[DFT-r2SCAN] unbroken Si-O bond near the SiO2-on-4H-SiC(11-20) interface, 0.2 Å into the 4H-SiC from interface 1, total charge 0, reaction: Si-O + H2O → Si-OH + H-O (remark: one path at one site in one model; may include a change elsewhere in the stack; not checked against measurements): energy of the initial state relative to the neutral site alone and H2O in the gas = -0.33 eV, energy of the transition state relative to the neutral site alone and H2O in the gas = 3.15 eV
[r2SCAN+rVV10] O-vacancy defect near the interface of an amorphous La2O3 film on amorphous SiO2, 1.2 Å into the amorphous SiO2 from interface 1, total charge 0, reaction: Si-Si + H2O → Si-OH + H-Si (remark: one path at one site in one model; the reactants have a lower arrangement; not checked against measurements): energy of the initial state relative to the neutral site alone and H2O in the gas = -0.47 eV
[DFT-HSE06] a regular Ge-Ge bond near the interface of GeO2 on Ge(001) (model 2), 0.0 Å into the Ge from interface 1, total charge 0, reaction: Ge-Ge + H2O → Ge-OH + H-Ge (remark: one path at one site in one model; the bonds that change differ from those named; not checked against measurements): energy of the initial state relative to the neutral site alone and H2O in the gas = 0.03 eV, energy of the transition state relative to the neutral site alone and H2O in the gas = 1.89 eV, energy of the final state relative to the neutral site alone and H2O in the gas = 0.81 eV
[HISS] O vacancy near the SiO2/Si0.75Ge0.25(110) interface, with Si0.75Ge0.25 strained to Si, 0.1 Å into the Si0.75Ge0.25 from interface 1, total charge 0, reaction: Si-Si + H2O → Si-OH + H-Si (remark: one path at one site in one model; an end point may not be fully relaxed; not checked against measurements): energy of the initial state relative to the neutral site alone and H2O in the gas = 0.10 eV, energy of the transition state relative to the neutral site alone and H2O in the gas = 1.74 eV, energy of the final state relative to the neutral site alone and H2O in the gas = -0.53 eV